DFT results

According to PET-OMat-S (machine-learned potential), D022-TiGa3 (ε_[110] = -1%, uniaxial) has an energy relative to the unstrained cell of 0.969 meV/atom and a uniaxial stress, positive in tension of -1.972 GPa.